We ran PET-OMat-S (machine-learned potential) on Hf2GeSiSe2 (space group P-4m2) (remark: without LO-TO splitting) and found that its maximum zone-center phonon frequency (no LO-TO splitting) is 301 cm^-1.
We ran DFT-PBEsol on Nb3VSe4Te4 (space group #156) (biaxially strained by +1% in the (10-10) plane) (remark: doubtful) and found that its mean density of states in a window of roughly ±0.4 eV centred on E_F is 0.726 states/eV per atom and its spin polarisation in the vicinity of the Fermi level is -3.59 %.